Calculated properties

* YScSe2 (space group R-3m): r²SCAN formation energy -1.9 eV per atom
* ordered Na0.5Li0.5Bi (space group Fm-3m): r2SCAN+rVV10, for the best-conducting or the mean polarisation energy of the lowest plasmon for the best-conducting or the mean polarisation 4.04 eV
* titanium triselenide (space group P2_1/m), temperature: 600, doping: 21: scattering in proportion to the density of states in r2SCAN with spin-orbit coupling Seebeck coefficient with 10²¹ electrons per cm³ at 600 K, with scattering in proportion to the density of states -87 μV/K, Seebeck coefficient with 10²¹ holes per cm³ at 600 K, with scattering in proportion to the density of states 55 μV/K
* TlGeIBr2 (space group Cm): r2SCAN+rVV10 density 5.20 g/cm³, energy above competing phases 50 meV/atom, cohesive energy 2.78 eV/atom
* Na3Y(BO3)2 (space group P2_12_12_1): r²SCAN formation energy -2.7 eV per atom
* Si6IBr (space group Pm), no spin: r2SCAN+D4 volume 24 Å³ per atom
* calcium hexafluorotitanate (space group R-3): HSE06 theoretical band gap 7.2 eV
* ZrCuSn (space group P6_3mc): PBEsol resistivity at 300 K 49 μΩ cm